DFT results

Calculations on Zr2NbC3 (P63/mmc) with r²SCAN yield an energy relative to competing phases of 45 meV/atom.
With r²SCAN, we obtain for Ca<sub>3</sub>Sc<sub>4</sub>O<sub>8</sub> (R-3m) an energy relative to competing phases of 81 meV/atom, a cohesion energy of 6.37 eV/atom and a N(E<sub>F</sub>) of 0.25 per eV per atom.
Calculations on SmHgW<sub>2</sub>O<sub>8</sub> (P-1) with r²SCAN+rVV10 yield an energy relative to competing phases of 23 meV/atom.
Calculations on cinnabar (HgS) (P3<sub>1</sub>21) with r²SCAN+rVV10 yield an energy relative to competing phases of -158 meV/atom.